Calculated properties

When the 24 In atoms in amorphous InGaZnO₄ with a low mass density of 5.53 g cm⁻³ (defect-free, quenched sample 3) is calculated with HSE06 on r2SCAN geometries (remark: such values missed their lab check, which had only other elements; a learned potential made the glass), the avg. ¹¹⁵In QCC magnitude (C_Q, all sites) is 198 MHz, the ⟨abs(C_Q)⟩ of ¹¹⁵In over the 9 sites with 5 In–O bonds each is 229 MHz and the ⟨abs(C_Q)⟩ of ¹¹⁵In over the 13 sites with 6 In–O bonds each is 180 MHz.